Calculated properties

Compound & Space group & Method & S K-edge linear dichroism [Mb] & E$_{CBM}$ − E$_{peak}$ for the first S K-edge XANES peak (BSE) [eV] \\
\hline
hexagonal trifluorosulfonium tetrafluoroborate & P6$_{3}$mc & BSE on r²SCAN & 2.12 & 8.1 \\
monoclinic Cu$_{2}$HgGeTeS$_{3}$ & Cm & BSE on r²SCAN & 0.44 & -0.6 \\